compound & space group & case & functional & I vibrational energy ħω (lowest of three modes, frozen host lattice) [meV] & I LVM energy (middle of 3 modes, fixed host) [meV] & highest I vibrational frequency ħω in the rigid-lattice approximation [meV] \\
\hline
iridium (Ir) & Fm3̄m, No. 225 & I–vacancy complex, I coordinated by 12 Ir & DFT-r2SCAN & 12 & 12 & 12 \\